Calculated properties

- hydroxylated α-Al2O3(0001) slab bearing 15.3 bridging OH per square nanometer of surface, band of the antisymmetric Ru-C stretch of CH bonded to two C and Ru (2 modes per cell) at the reacting site after the step O-H* + RuCp2 → O-Ru(C5H5)* + CpH, 1.4 nm² cell: r2SCAN+rVV10 (remark: not checked against measurements; the product may have lower forms; less sure, as it couples to atoms that were held) infrared band strength per cell for out-of-plane polarisation 0.1 km/mol
- gaseous SiH3(NsBu2), name: (di-sec-butylamino)silane (DSBAS): binary-encounter-Bethe (BEB) theory on Hartree-Fock orbitals with an ωB97M-V threshold (remark: this method missed its lab check) maximum total electron ionization cross section σ_max 27.0 Å²
- InGaZnO4 (amorphous, surface OH: 6.9 nm⁻²), band of the O-H stretch of OH bonded to Ga and Si (one mode per cell) at the reacting site after the step O-SiH2(NHtBu)* + H2O → O-SiH2(OH)* + tBuNH2 (earlier: SiH2(NHtBu)2 binds at O-H and loses NHtBu as tBuNH2), 1.2 nm² cell: DFT-PBEsol (remark: not checked against measurements; one small patch, and a learned potential made the glass; the product may have lower forms) infrared band strength per cell for out-of-plane polarisation 37 km/mol
- a-GaZnO (Ga:Zn = 1:1), O atom (neighbours Ga at 1.81 Å (which has 4 O), Zn at 1.87 Å (3 O), Zn at 1.93 Å (4 O); 3.08 Å from the defect) at an O vacancy (charge +2; the missing O was bonded to 3 Ga; nearest metals Ga at 1.8 Å, Ga at 2.2 Å, Ga at 2.5 Å, Zn at 2.9 Å and Zn at 3.8 Å), 1 eV broadening, energy scale calibrated to ZnO's measured peak: r2SCAN with half a core hole (remark: not checked against measurements; a learned potential made the glass; includes a lasting rearrangement of the glass) O K-edge XANES peak height (absolute cross section, peak 1 of 4) 1.18 Mb, O K-edge XANES peak height (absolute cross section, 2nd of 4 peaks) 0.75 Mb, σ_peak (O K-edge XAS, peak 3 of 4) 0.59 Mb, O K-edge XAS peak cross-section (peak 4 of 4) 0.50 Mb
- OH-terminated m-HfO2(-111) (terminal OH: 2.3 nm⁻², bridging OH: 2.3 nm⁻²), Cl atom (in Cl3HMoO; bonded to Mo, and to Hf of the surface; one of 2 alike) of the adsorbed product of the step O-MoCl4* + H2O → O-MoCl3(OH)* + HCl (earlier: MoCl5 binds at O-H and loses Cl as HCl), coverage 0.76 per nm²: HSE06 ΔSCF on r2SCAN+rVV10 geometries (remark: its lab check passed, but had no case like this; the product may have lower forms) Cl 2p3/2 binding energy (referenced to the vacuum level of the adsorbate-free surface, calibrated to one measured line) 204.10 eV
- gaseous C5F10O, name: perfluoro(3-methyl-2-butanone): G0W0@ωB97X-D3(BJ)//ωB97X-D3(BJ) ionisation energy of occupied level 1, counted from the highest, degenerate levels grouped 12.1 eV, ionisation energy of occupied level 2, counted from the highest, degenerate levels grouped 14.2 eV, ionisation energy of occupied level 3, counted from the highest, degenerate levels grouped 15.5 eV, ionisation energy of occupied level 4, counted from the highest, degenerate levels grouped 16.1 eV, ionisation energy of occupied level 5, counted from the highest, degenerate levels grouped 16.5 eV, ionisation energy of occupied level 6, counted from the highest, degenerate levels grouped 16.9 eV
- β-Si3N4(0001) with 6.0 NH2 and 6.0 NH per nm², C atom (in a molecule with no bond to the surface; bonded to 4 C; one of 2 alike) of intact adsorbed 2,2,6,6-tetramethyl-3,5-heptanedione (enol), coverage 0.67 per nm²: r2SCAN ΔSCF on r2SCAN+rVV10 geometries (remark: its lab check passed, but had no case like this) C 1s binding energy (referenced to the vacuum level of the adsorbate-free surface, calibrated to one measured line) 289.94 eV
- bare Cu(111), surface Cu atom (bonded to 9 Cu, and to N of the adsorbate; 0.2 Å above the adsorbate-free surface's top heavy atom; one of 2 alike) beside intact adsorbed SiMe(NMe2)3, coverage 1.14 per nm²: PBEsol ΔSCF on r2SCAN+rVV10 geometries (remark: its lab check passed, but had no case like this) binding energy of the Cu 2p3/2 photoemission line (zero at the Fermi level, calibrated using one measured line) 932.43 eV, EB(Cu 2p3/2) − EB(substrate Cu 2p3/2) -0.38 eV